Crystal & Space group & Functional & Result \\
\hline
Ta2V3Cr & R-3m & MACE-MPA-0 (machine-learned potential) & elastic stiffness coefficient c44 116.7 GPa; Voigt-Reuss-Hill Poisson ratio ν_VRH 0.302; isotropic aggregate VP 6.127 km/s; transverse acoustic velocity vT in polycrystalline form 3.262 km/s; Debye temperature from elastic wave velocities 440.4 K \\
HfTi3Al2 & P-3m1 & MACE-MPA-0 (machine-learned potential) & elastic stiffness coefficient c44 77.51 GPa; Voigt-Reuss-Hill Poisson ratio ν_VRH 0.250; isotropic aggregate VP 6.416 km/s; transverse acoustic velocity vT in polycrystalline form 3.704 km/s; Debye temperature from elastic wave velocities 473.0 K \\
NaBO2 & I-42d & MACE-MPA-0 (machine-learned potential) & elastic stiffness coefficient c44 115.5 GPa; Voigt-Reuss-Hill Poisson ratio ν_VRH 0.247; isotropic aggregate VP 9.451 km/s; transverse acoustic velocity vT in polycrystalline form 5.476 km/s; Debye temperature from elastic wave velocities 876.8 K \\
In3Al3P2Sb4 & P3m1 & DFT (PBEsol) & elastic stiffness coefficient c44 23.32 GPa; Voigt-Reuss-Hill Poisson ratio ν_VRH 0.291; calculated Vickers hardness (empirical relation) 3.931 GPa; isotropic aggregate VP 4.333 km/s; transverse acoustic velocity vT in polycrystalline form 2.352 km/s; Debye temperature from elastic wave velocities 255.3 K \\
TaW2Mo5 & I4/mmm & EAM (force field) & elastic stiffness coefficient c44 119.5 GPa; Voigt-Reuss-Hill Poisson ratio ν_VRH 0.308; isotropic aggregate VP 5.741 km/s; transverse acoustic velocity vT in polycrystalline form 3.023 km/s; Debye temperature from elastic wave velocities 399.4 K \\
BaInGeH & P3m1 & PET-OMAD-S (machine-learned potential) & elastic stiffness coefficient c44 32.95 GPa; Voigt-Reuss-Hill Poisson ratio ν_VRH 0.213; isotropic aggregate VP 3.617 km/s; transverse acoustic velocity vT in polycrystalline form 2.183 km/s; Debye temperature from elastic wave velocities 252.2 K \\
Hf4InSnN2 & P-6m2 & PET-OMat-S (machine-learned potential) & elastic stiffness coefficient c44 88.18 GPa; Voigt-Reuss-Hill Poisson ratio ν_VRH 0.282; isotropic aggregate VP 4.493 km/s; transverse acoustic velocity vT in polycrystalline form 2.475 km/s; Debye temperature from elastic wave velocities 320.1 K \\
In5Al2As5Bi2 & R3m & DFT (PBEsol) & elastic stiffness coefficient c44 19.38 GPa; Voigt-Reuss-Hill Poisson ratio ν_VRH 0.310; isotropic aggregate VP 3.736 km/s; transverse acoustic velocity vT in polycrystalline form 1.961 km/s; Debye temperature from elastic wave velocities 212.2 K \\
SrMgNI & P-3m1 & PET-MAD-S 1.6 (machine-learned potential) & elastic stiffness coefficient c44 22.16 GPa; Voigt-Reuss-Hill Poisson ratio ν_VRH 0.289; isotropic aggregate VP 4.354 km/s; transverse acoustic velocity vT in polycrystalline form 2.373 km/s; Debye temperature from elastic wave velocities 281.2 K \\
ScInAl2N4 & P-4m2 & PET-MAD-S 1.6 (machine-learned potential) & elastic stiffness coefficient c44 106.4 GPa; Voigt-Reuss-Hill Poisson ratio ν_VRH 0.297; isotropic aggregate VP 7.899 km/s; transverse acoustic velocity vT in polycrystalline form 4.241 km/s; Debye temperature from elastic wave velocities 606.4 K \\
In5AlAs3P3 & P3m1 & PET-MAD-S 1.6 (machine-learned potential) & elastic stiffness coefficient c44 25.92 GPa; Voigt-Reuss-Hill Poisson ratio ν_VRH 0.298; calculated Vickers hardness (empirical relation) 4.382 GPa; isotropic aggregate VP 4.556 km/s; transverse acoustic velocity vT in polycrystalline form 2.442 km/s; Debye temperature from elastic wave velocities 273.6 K \\
Mg6AgSn & P4/mmm & SevenNet-l3i5 (machine-learned potential) & elastic stiffness coefficient c44 10.48 GPa; Voigt-Reuss-Hill Poisson ratio ν_VRH 0.390; isotropic aggregate VP 4.045 km/s; transverse acoustic velocity vT in polycrystalline form 1.718 km/s; Debye temperature from elastic wave velocities 207.2 K \\